DFT results

When AlCl3* on bixbyite In2O3(111) fluorinated with 3.4 bridging F per nm² (non-dissociative adsorption, θ = 0.56 nm⁻²) is calculated with r2SCAN+rVV10 (remark: not checked against measurements; a bond of the surface opens), the energy of adsorption from half an isolated Al2Cl6 molecule is -2.14 eV. When AlMe2Cl adsorbed on hydroxylated wurtzite ZnO(10-10), with 3.0 terminal OH, 3.0 bridging OH and 3.0 H2O per nm² (coverage 0.75 per nm², intact) is calculated with HSE06-D3//r2SCAN+rVV10 (remark: not checked against measurements; a bond of the surface opens), the adsorption energy referenced to half a gas-phase [AlMe2Cl]2 molecule is -1.37 eV. When AlMe2Cl adsorbed on Co(0001), with a full layer of H in fcc hollows (non-dissociative adsorption, θ = 1.19 nm⁻²) is calculated with vdW-DF2 (remark: not checked against measurements), the adsorption energy referenced to half a gas-phase [AlMe2Cl]2 molecule is 0.06 eV. When AlMe3 adsorbed on a free monolayer of h-BN (non-dissociative adsorption, θ = 0.74 nm⁻²) is calculated with rev-vdW-DF2//r2SCAN+rVV10 (remark: not checked against measurements), the Ead with ½ E(Al2Me6) as the gas-phase reference is -0.08 eV. We ran RPBE on rescaled rev-vdW-DF2 geometries on O(ads) on the Al-terminated (110) face of Al3Ti (oxygen coverage of 1.4 nm⁻², most stable position) (remark: the same calculation in rev-vdW-DF2 missed its lab check on pure metals) and found that its O adsorption energy E_ads referenced to gas-phase H2O minus H2 (negative values are exothermic) is -1.54 eV. When AlMe2Cl adsorbed on AlN(0001), with OH on three in four of the top Al atoms and H2O on the rest (non-dissociative adsorption, θ = 1.00 nm⁻²) is calculated with ωB97M-V//r2SCAN+rVV10 (remark: not checked against measurements; the slab has an unscreened polarization field; the surface is metastable, as it has a lower form), the adsorption energy referenced to half a gas-phase [AlMe2Cl]2 molecule is -0.97 eV. We ran RPBE-D3//r2SCAN+rVV10 on AlCl3 adsorbed on β-Si3N4(0001) with 6.0 Cl and 6.0 NH per nm² (coverage 0.67 per nm², intact) (remark: not checked against measurements) and found that its energy of adsorption from half an isolated Al2Cl6 molecule is 0.19 eV. We ran rev-vdW-DF2 on AlMe2Cl on the (110) face of bare Cu (non-dissociative adsorption, θ = 0.93 nm⁻²) (remark: the same calculation in r2SCAN+rVV10 missed its lab check) and found that its adsorption energy referenced to half a gas-phase [AlMe2Cl]2 molecule is -0.87 eV.